First-principles data

Crystal  Space group  Method  Theoretical electronic band gap Eg with SOC included [eV]
Cs4MnSbCl12  P4/mmm, no. 123  HSE06  0.92
La3Ir7Ge2  R-3m, no. 166  r2SCAN  0.00
Pd2PtBi2  R-3m, no. 166  HSE06  0.00
TiNb2Te6  C2/m, no. 12  r2SCAN+rVV10  0.00
SnP2N4  Cmm2  HSE06  3.80
LaIr4Ge2  P4_2/mnm, no. 136  r2SCAN  0.00
ZnIn2Sn  P4/mmm, no. 123  r2SCAN  0.00
Sc4GeTe3  Cmmm  HSE06  0.00
Pu2TcIn  P4/mmm  r2SCAN  0.00
TaPdPt6  P4/mmm, no. 123  r2SCAN  0.00
Y3Ir2Si2  Cmcm, no. 63  r2SCAN  0.00
SrPdBi  P6_3/mmc, no. 194  r2SCAN+rVV10  0.00
Hf3CN2  P-3m1  r2SCAN  0.00
Ca2Ni4SnSb3  P-4m2  r2SCAN  0.00
FePd8Au3  P-1  r2SCAN  0.00
YZrTaN3  P2_1/m, no. 11  HSE06  0.00
Ca3Pd3Pt  Cmcm, no. 63  r2SCAN  0.00
Y3Mg3CuAgAu  P-6, no. 174  r2SCAN  0.00
KLaAu2Bi2  P-3m1, no. 164  r2SCAN+rVV10  0.00
Sc2Ir3Al  P6_3/mmc, no. 194  r2SCAN  0.00
HgZnF5  C2/c, no. 15  r2SCAN  0.00
YIr4B4  P4_2/n, no. 86  r2SCAN  0.00
Rb4PbMg3F12  Im-3m, no. 229  HSE06  6.13
MgHfZr  P4/nmm, no. 129  r2SCAN  0.00
MnRh4Ir  Cmmm, no. 65  r2SCAN  0.00
Sr7EuIr2O12  R32, no. 155  r2SCAN  0.00
Sr2Ni4Ga3Sn  P-4m2, no. 115  r2SCAN  0.00
AuGeTe  Pca21  HSE06  0.00
BiInNbO6  P42nm  HSE06  0.00
Ca2RhPt2  Immm, no. 71  r2SCAN  0.00
LaAc3Al4O12  R-3m, no. 166  r2SCAN  4.36
Ni2Pt9In  P4/mmm, no. 123  r2SCAN  0.00